Simulation summary

[PBEsol] polar orthorhombic (Pca21) ZrO2 with Sn on 12.5% of the cation sites, stress-free, one quasi-random Zr28Sn4O64 cell, single domain, axis 1 the long one and 3 along the polarization as counted from fluorite (remark: not checked against measurements): elastic stiffness C44 = 79 GPa, elastic stiffness C55 = 70 GPa, elastic stiffness C66 = 112 GPa